Simulation summary

MoAlSr$_{2}$O$_{6}$ [I4/mmm], (1 1 0)-oriented surface, top layer half a layer of Sr$_{2}$O$_{2}$, then AlMoO$_{4}$ and Sr$_{2}$O$_{2}$, from the bulk band edges by HSE06 -> ionization energy 2.6 eV
InAgSeS [I2$_{1}$2$_{1}$2$_{1}$], (0 1 1)-oriented surface, top layer S, then In, from the bulk band edges by r2SCAN+rVV10 -> ionization energy 5.9 eV
silicon dioxide [Cc], (0 0 1)-oriented surface, top layer half a layer of O, then Si, O and O, from the bulk band edges by r2SCAN -> ionization energy 10.5 eV [experimental value: SiO2 (amorphous): ionisation energy 9.4 eV]
TaBa$_{2}$Li$_{3}$N$_{4}$ [C2/c], (1 0 $\bar{1}$)-oriented surface, top layer Ba, then N, from the bulk band edges by HSE06 -> ionization energy 2.3 eV
palladium(II) nitrate [P2$_{1}$/c], (1 0 $\bar{1}$)-oriented surface, top layer half a layer of O, then N, O, half a layer of O, half a layer of O, Pd, N, O, half a layer of O and 2 O, from the bulk band edges by HSE06 -> ionization energy 8.2 eV
C$_{5}$H$_{3}$ClCuNS [P2$_{1}$/c], (1 0 0)-oriented surface, top layer Cl, then H, from the bulk band edges by HSE06 -> ionization energy 4.3 eV
spinel ZnY$_{2}$Se$_{4}$, (1 1 1)-oriented surface, top layer half a layer of Y, then Zn, from the bulk band edges by r2SCAN+rVV10 -> ionization energy 4.7 eV
SbSiSe3 [R-3], (10-14) surface, ending in Se over Se, Sb and Si, from the bulk band edges by r2SCAN+rVV10 -> ionization energy 5.1 eV
(110)-oriented K4ZnBi2 surface [C222_1, #20], terminated by a half-occupied layer of K over K, from the bulk band edges by HSE06 -> ionization energy 2.7 eV
ordered CuGa$_{0.75}$Al$_{0.25}$Se$_{2}$ [P1], (0 0 1)-oriented surface, top layer Se, then Ga, Se, Ga, Se, Cu, Se, Cu, Se and Ga, from the bulk band edges by HSE06 -> ionization energy 5.7 eV
pyromorphite (lead chlorophosphate), (10$\bar{1}$0)-oriented surface, top layer Pb, then 2 O, from the bulk band edges by HSE06 -> ionization energy 6.5 eV
Sr3MgTa2O9 [P-3m1], (01-12) surface, ending in half a plane of O over SrTaO, from the bulk band edges by HSE06 -> ionization energy 6.6 eV
BiAg$_{6}$F$_{12}$ [P$\bar{1}$], (0 0 1)-oriented surface, top layer F, then Ag and F, from the bulk band edges by HSE06 -> ionization energy 6.8 eV
brannerite-type CuV2O6 [C2/m], (110) surface, ending in O over O and V, from the bulk band edges by HSE06 -> ionization energy 8.4 eV
EuNaAsS$_{4}$ [Ama2], (1 2 0)-oriented surface, top layer half a layer of S, then half a layer of EuS$_{2}$, half a layer of S and As, from the bulk band edges by r2SCAN -> ionization energy 5.0 eV
alpha-silicon nitride, (0001)-oriented surface, top layer 3 N, then 3 Si, from the bulk band edges by HSE06 -> ionization energy 7.8 eV
MoSr$_{3}$O$_{6}$ [P2$_{1}$/c], (0 0 1)-oriented surface, top layer O, then 2 Sr, from the bulk band edges by r2SCAN -> ionization energy 4.7 eV
Na2BeGeO4 [P21/c], (10-2) surface, ending in Na over O, from the bulk band edges by r2SCAN -> ionization energy 5.6 eV
ordered Hf$_{0.875}$Ti$_{0.125}$O$_{2}$ [P$\bar{1}$], (0 1 $\bar{1}$)-oriented surface, top layer 2 O, then 2 O and HfTiO$_{2}$, from the bulk band edges by HSE06 -> ionization energy 7.3 eV
MnCa$_{4}$F$_{10}$ [R$\bar{3}$m], (10$\bar{1}$1)-oriented surface, top layer F, then F, Ca, F, Ca, F, F and Mn, from the bulk band edges by r2SCAN+U -> ionization energy 7.5 eV
IrCoSr$_{3}$O$_{6}$ [R$\bar{3}$c], (10$\bar{1}$1)-oriented surface, top layer Sr, then O, from the bulk band edges by r2SCAN -> ionization energy 3.2 eV
CdAg$_{2}$SiTe$_{4}$ [I$\bar{4}$2m], (1 1 2)-oriented surface, top layer 2 Te, then Te, from the bulk band edges by r2SCAN+rVV10 -> ionization energy 5.3 eV
ordered Mg$_{0.125}$Zn$_{0.875}$O [P3m1], (11$\bar{2}$0)-oriented surface, top layer half a layer of Zn$_{4}$O$_{4}$, then MgZn$_{3}$O$_{4}$, from the bulk band edges by HSE06 -> ionization energy 7.1 eV
SnRb$_{2}$As$_{2}$ [Ibam], (1 1 0)-oriented surface, top layer Rb, then As, from the bulk band edges by HSE06 -> ionization energy 2.5 eV
silver manganese phosphate [P$\bar{1}$], (0 1 1)-oriented surface, top layer 4 O, then Mn, from the bulk band edges by r2SCAN+U -> ionization energy 6.3 eV
YGd$_{3}$O$_{6}$ [R$\bar{3}$], (10$\bar{1}$1)-oriented surface, top layer half a layer of Gd, then O and O, from the bulk band edges by r2SCAN -> ionization energy 5.2 eV
Gd$_{3}$La$_{5}$O$_{12}$ [P1], (0 0 1)-oriented surface, top layer LaO$_{2}$, then La$_{2}$O, from the bulk band edges by HSE06 -> ionization energy 5.1 eV
C$_{12}$H$_{12}$Cl$_{4}$Cu$_{2}$N$_{6}$ [C2/c], (1 1 $\bar{1}$)-oriented surface, top layer H (out of 3 H), then 2 H (out of 3 H) and 2 H, from the bulk band edges by r2SCAN+rVV10 -> ionization energy 5.6 eV
bismuth disulfide [C2/m], (1 1 0)-oriented surface, top layer Bi, then S, from the bulk band edges by HSE06 -> ionization energy 5.4 eV
CsSbO$_{2}$ [C2/c], (0 1 0)-oriented surface, top layer Cs, then Sb, from the bulk band edges by r2SCAN -> ionization energy 3.6 eV
MnFeO$_{4}$B [Pnma], (0 1 0)-oriented surface, top layer MnFeO$_{4}$B, then MnFeO$_{4}$B, from the bulk band edges by r2SCAN+U -> ionization energy 4.4 eV
Ir$_{2}$BaSi$_{9}$ [C2/c], (0 0 1)-oriented surface, top layer Si, then 2 Si, from the bulk band edges by r2SCAN -> ionization energy 4.3 eV